First-principles data

Fe3PdB2 (P-1); DFT-r2SCAN; theoretical band gap Eg: 0.00 eV
Sr5ZnSn2N2 (P4/mmm), (001) surface; DFT-r2SCAN (remark: on the Sr2N side of (001), with the saddle 0.54 eV below the gas); r2SCAN activation energy for NH3 dissociation from the gas phase: 0.00 eV
Na3MgP2O6N (P21), spin-unpolarized; r²SCAN+rVV10; crystal density: 2.84 g/cm³; cohesive energy per atom: 4.96 eV atom⁻¹
CsRh4GeSiAs (P4/nmm); DFT-r2SCAN; energy relative to competing phases: 30 meV atom⁻¹; total density of states (TDOS) at EF: 0.35 per eV per atom
La3MgAlO7 (P63); r²SCAN+U; shear modulus: 58 GPa; tensile modulus: 149 GPa
PdPtIn2 (Fm-3m), (111) surface; DFT-r2SCAN; E_surf: 0.91 J/m^2
Zr2VAl3(201) surface (Cmcm); DFT-r2SCAN; E_vac − EF: 4.08 eV
Ca2Sm3Pt3(11-22) surface (P63/mcm); DFT-r2SCAN; E_surf: 0.79 J/m^2